DFT results

[ωB97X-D3(BJ)] gaseous ZrF4(AsH3), name: (arsine)tetrafluorozirconium: shortest Zr-F distance (center to ligand) = 1.907 Å, longest Zr-F distance (center to ligand) = 1.917 Å, Zr-As distance = 2.972 Å, smallest As-Zr-F angle = 78 degrees, largest As-Zr-F angle = 180 degrees, smallest F-Zr-F angle = 102 degrees
[ωB97X-D3(BJ)] gaseous ZrF4(PMe3)⁺, doublet, cation of: tetrafluoro(trimethylphosphine)zirconium: shortest Zr-F distance (center to ligand) = 1.882 Å, longest Zr-F distance (center to ligand) = 1.909 Å, Zr-P distance = 3.306 Å, smallest F-Zr-F angle = 104 degrees, largest F-Zr-F angle = 114 degrees, smallest F-Zr-P angle = 66 degrees